G0W0 with spin-orbit coupling gives CaAlTaO5 (C2/c) a calculated band gap of 6.4 eV.